ordered Sn0.5Si0.5O2(100) surface (space group Pmn2_1), 4.5 Å film; DFT (PBE) (remark: doubtful: the cell's symmetry or starting geometry may have kept it from a lower structure); surface energy: 1.36 J/m2
cubic perovskite KBiO3 (space group Pm-3m); DFT (PBE); highest zone-centre vibration of the computed cell: 583.1 cm⁻¹
TiAl2 (space group Cmmm), (100) surface, 9.8 Å film; r2SCAN+D3(BJ)-ATM; surface energy: 2.10 J/m2
ordered SnSi1.5Ge0.5N4 (space group Pm); DFT (r2SCAN); density: 4.824 g/cm³; mean distance to the nearest neighbour: 1.800 Å; lattice constant a: 7.920 Å; lattice constant b: 3.091 Å; lattice constant c: 8.060 Å; β of the conventional cell: 117.9 °
EuCoPdAl9 (space group P-6m2), neutral cobalt antisite on the aluminum site (Co_Al) (10-fold site), 24-atom cell, from the pure elements; PET-OMat-S (machine-learned potential); defect formation energy: 0.31 eV
Sr6AlGaN6 (space group P-6), neutral N vacancy (next to 1 Ga), 28-atom cell; PBE+D3(BJ) (remark: doubtful); net spin moment of the cell: 0.000 μB; largest spin moment on one atom: 0.000 μB
TiTaCo2Si2 (space group Pmn2_1); DFT (PBEsol); density of states within about 0.4 eV of the Fermi level: 0.633 states/eV per atom
ordered SnS1.5Se0.5 (space group Cm), sheet, 3 layers; r2SCAN+D3(BJ); mean distance to the nearest neighbour: 2.592 Å; height between the outermost atoms: 15.19 Å; mean spacing of the layers: 6.056 Å
In2AlN3(100) surface (space group Cmc2_1), 10.2 Å film; PW91; theoretical band gap: 0.98 eV
InGaN2 (space group I-42d); DFT (PBE); lattice constant a: 4.820 Å; lattice constant c: 9.481 Å; density: 6.410 g/cm³; mean distance to the nearest neighbour: 2.031 Å; shortest distance between two atoms: 1.981 Å
rutile TiO2 (space group P42/mnm), (100) surface, 11.6 Å film; hybrid DFT (HSE06); theoretical band gap: 3.53 eV; vs experimental value: bulk TiO2 (rutile, P42/mnm): band gap 3.0 eV (direct)
ScGaAl2O6 (space group R3); PW91; theoretical band gap: 4.78 eV
InGaAlAs3(11-20) surface (space group P3m1), 6.2 Å film; DFT (PBEsol); surface energy: 0.68 J/m2
Tl3Br2I (space group P-6m2), (11-20) surface, 4.5 Å film; HSE03; theoretical band gap: 3.15 eV
W2MoS6 (space group P1), tantalum atom occupying a molybdenum lattice site (Ta_Mo), 1 in 4; DFT-LDA (remark: doubtful: it includes the strain energy of another functional's geometry); substitution energy: -0.52 eV
cobalt disilicide (space group R-3m), under -2.25% of biaxial strain in the (111) plane; DFT (PBEsol); density of states within about 0.4 eV of the Fermi level: 0.347 states/eV per atom